Zr22.7Bi12.8O64.5 glass by r2SCAN+rVV10 (remark: a learned potential made the glass) -> density 6.610 g/cm³, Young's modulus 92.8 GPa, mean coordination of the cations 5.93, mean bond length 2.180 Å, formation energy -2.90 eV/atom
FeCrP glass (atomic ratio Fe:Cr:P = 68:10:22) by DFT-r2SCAN (remark: a learned potential made the glass) -> density 6.891 g/cm³, mean coordination 12.1, mean bond length 2.569 Å, formation energy -0.0966 eV/atom